Computed values

We ran r²SCAN+rVV10 on the ligand transfer F* + SiCl2(CH3)2 → Cl* + SiFCl(CH3)2, which hands Cl to a top Hf atom (originally bonded to 5 F and 3 O) on fluorinated (1̄11)-oriented slab of monoclinic HfO₂ with 18.3 × 10¹⁴ fluorine atoms per cm² (1.31 nm² slab cell) (remark: the ligand ends on another atom; the starting site has a lower form; the surface is metastable, as it has a lower form) and found that its Cl-Hf distance in the product between the atoms that were meant to bond is 4.29 Å.